Simulation summary

compound  symmetry  expt.  functional  result
ZrHfN2  P6_3/mmc  -  r2SCAN  volumetric mass density 10.45 g/cc; cohesive energy Ec 7.32 eV/atom; Fermi-level density of states 0.146 per eV per atom
Ba11Ga9C60  Amm2  -  r2SCAN+rVV10  volumetric mass density 3.92 g/cc; energy above the lowest-energy combination of other phases 45 meV per atom; cohesive energy Ec 6.59 eV/atom; Fermi-level density of states 0.26 per eV per atom
K2Ba7Al12O24Te  R3m  -  r2SCAN  volumetric mass density 3.49 g/cc; energy above the lowest-energy combination of other phases 12 meV per atom; cohesive energy Ec 5.93 eV/atom
Zr4PdTe8  P-3m1  -  r2SCAN  volumetric mass density 6.58 g/cc; energy above the lowest-energy combination of other phases 32 meV per atom; cohesive energy Ec 4.45 eV/atom; Fermi-level density of states 0.23 per eV per atom
Y27Ge53  C2  -  LDA  volumetric mass density 6.29 g/cc; energy above the lowest-energy combination of other phases 44 meV per atom; Fermi-level density of states 0.27 per eV per atom
Bi2W7Nb4Ta10Na  P4/mmm  -  r2SCAN  volumetric mass density 14.71 g/cc; energy above the lowest-energy combination of other phases 42 meV per atom; cohesive energy Ec 7.01 eV/atom; Fermi-level density of states 0.76 per eV per atom
Zn6Ni4Si2H  Fd-3m  -  r2SCAN  volumetric mass density 7.43 g/cc; cohesive energy Ec 3.23 eV/atom; Fermi-level density of states 0.251 per eV per atom
VNaCs2Te4  Fddd  -  r2SCAN+rVV10  volumetric mass density 4.18 g/cc; energy above the lowest-energy combination of other phases 57 meV per atom; cohesive energy Ec 3.08 eV/atom
IrSiTe  Pbca  -  r2SCAN+rVV10  volumetric mass density 10.13 g/cc; energy above the lowest-energy combination of other phases -52 meV per atom; cohesive energy Ec 5.53 eV/atom
Ga2Mg3Te4O18  R32  -  r2SCAN  volumetric mass density 5.58 g/cc; energy above the lowest-energy combination of other phases 47 meV per atom; cohesive energy Ec 4.32 eV/atom
WAuSbO6  P4_2/mnm  -  r2SCAN+U  volumetric mass density 8.25 g/cc; energy above the lowest-energy combination of other phases 52 meV per atom
V4B11  P6/mmm  -  r2SCAN  volumetric mass density 4.79 g/cc; energy above the lowest-energy combination of other phases 407 meV per atom; cohesive energy Ec 5.97 eV/atom; Fermi-level density of states 0.44 per eV per atom
ScGa4N5  R3m  -  r2SCAN  volumetric mass density 5.64 g/cc; energy above the lowest-energy combination of other phases 87 meV per atom; cohesive energy Ec 4.78 eV/atom
Cu24As7PoS31Cl  Cm  -  r2SCANh  volumetric mass density 4.63 g/cc; energy above the lowest-energy combination of other phases 11 meV per atom
Li3NaS2  P2_1/m  -  r2SCAN  volumetric mass density 1.90 g/cc; energy above the lowest-energy combination of other phases 41 meV per atom; cohesive energy Ec 3.37 eV/atom
TiWSiO12P2  P-1  -  r2SCAN+U+rVV10  volumetric mass density 3.72 g/cc; energy above the lowest-energy combination of other phases 44 meV per atom
Si35C37  P-4m2  -  r2SCAN  volumetric mass density 3.23 g/cc; energy above the lowest-energy combination of other phases 46 meV per atom; cohesive energy Ec 6.43 eV/atom
monoclinic wolframite-type WCuO4  -  WCuO4 (P-1): density = 7.5 g/cm³ (298 K)  r2SCAN+U  volumetric mass density 7.90 g/cc; energy above the lowest-energy combination of other phases 11 meV per atom
molybdenite (MoS2)  P6_3/mmc  density = 5060 kg/m³, or 5.06 g/cm³ (hexagonal, 298 K), cohesive energy = 1488.1 kJ/mol (molybdenite-2H, 298 K, enthalpy of atomisation from thermochemical data)  r2SCAN+rVV10  volumetric mass density 4.86 g/cc; energy above the lowest-energy combination of other phases 5 meV per atom; cohesive energy Ec 5.04 eV/atom
TiHfLi4O6  C2/c  -  r2SCAN  volumetric mass density 5.11 g/cc; energy above the lowest-energy combination of other phases 20 meV per atom; cohesive energy Ec 5.79 eV/atom
BiBeO5P  P2_1/c  -  r2SCAN  volumetric mass density 5.86 g/cc; energy above the lowest-energy combination of other phases 69 meV per atom; cohesive energy Ec 5.18 eV/atom
Sr7ZnIr16O48  P31m  -  r2SCAN  volumetric mass density 7.47 g/cc; energy above the lowest-energy combination of other phases 41 meV per atom; cohesive energy Ec 5.00 eV/atom
Sc23GeSe24S24  P1  -  r2SCAN  volumetric mass density 4.04 g/cc; cohesive energy Ec 4.80 eV/atom
Mo7NbCa8O32  P-4  -  r2SCAN+U  volumetric mass density 4.27 g/cc; energy above the lowest-energy combination of other phases 30 meV per atom; Fermi-level density of states 0.21 per eV per atom